compound	system	theory	remark	result
amorphous indium gallium zinc oxide with an atomic ratio of In:Ga:Zn = 1:3:6	O atom (bonded to 1 In and 3 Zn; 3.40 Å from the defect) at an O vacancy (charge 0; the missing O was bonded to 4 Zn; nearest metals Zn at 1.6 Å, Zn at 1.8 Å, Zn at 1.9 Å, Zn at 2.6 Å and Ga at 3.5 Å)	LAK on r²SCAN geometries	such values missed their lab check; a learned potential made the glass	C_Q(¹⁷O) 1.64 MHz
MgAl2O4 glass	reaction Al-O + HF → Al-F + H-O of one molecule with one Al-O bond, single site picked for low TS energy, d(Al–O) = 1.76 Å, attacked Al coordination 4 O, leaving O coordination 2 Al + 1 Mg, angles to the bond at that O = 109°, 151°	r²SCAN+rVV10	not checked against measurements; a learned potential made the glass; other bonds change too; the search is unsure in glasses with a metal	energy of the pre-reaction complex relative to the gas-phase molecule and the bare glass -0.62 eV